First-principles data

Crystal	Symmetry	Functional	Remark	Energy of formation [eV/atom]
rhombohedral copper hafnium fluoride CuHfF6	R-3, No. 148	vdW-DF-cx	doubtful: it includes the strain energy of another functional's geometry	-2.95
tetragonal barium lanthanum iron oxide BaLaFe2O6	P4/mmm, No. 123	DFT (LDA)	doubtful: it includes the strain energy of another functional's geometry	-2.58
AgAuSn8	C222	rVV10	doubtful: it includes the strain energy of another functional's geometry	0.00
rhombohedral titanium bismuth iron oxide TiBi2FeO6	R-3, No. 148	DFT-PBEsol	-	-1.76
rhombohedral Sb2S2Se	R-3m, No. 166	rev-vdW-DF2	-	-0.30
trigonal Sn5SiGe6	P3m1, No. 156	AM05	-	0.06
orthorhombic Hf-Zr-Mn-Sn compound Hf2Zr4MnSn2	Amm2, No. 38	MACE-MPA-0 (machine-learned potential)	doubtful: it relaxed to a cell whose proportions differ from the given one's by over 8%	-0.35
rhombohedral Zn4Cd3S3Te4	R3m, No. 160	BEEF-vdW	doubtful: it includes the strain energy of another functional's geometry	-0.51